Crystal & Case & Functional & Remark & Si-N bond distance [Å] & Shortest Si–Si bond length [Å] & max. Si-Si bond distance [Å] & Si–N bond length to the adsorbate [Å] \\
\hline
Si(100)-(2×1), with one NH2 and one H on each dimer, and every NH2 on the same side of the row & surface Si atom (bonded to N and 2 Si, and to N of the adsorbate; 1.2 Å below the adsorbate-free surface's top heavy atom) beside reacted NF3 (split into N (on Si) and 3 × F (on Si)), coverage 0.85 per nm² & r²SCAN+rVV10 & other products may be lower & 1.71 & 2.40 & 2.42 & 1.76 \\